Compound; Symmetry; System; Method; Result
Ge3 N8 Si2 Sn1; Pm, monoclinic; biaxial ε∥ = +1%, (010) plane; PBE; "lattice constant a 8.118 Å; lattice constant b 3.085 Å; lattice constant c 8.220 Å; density 4.677 g/cm³; mean distance to the nearest neighbour 1.819 Å; shortest distance from Ge to its first shell of neighbours 1.858 Å"
Nb1 Ni3; Pm-3m, cubic; at 7.5 GPa; PBEsol; "lattice constant a 3.596 Å; density 9.604 g/cm³; mean distance to the nearest neighbour 2.543 Å; mean distance from the Ni site to its 12 nearest neighbours 2.543 Å"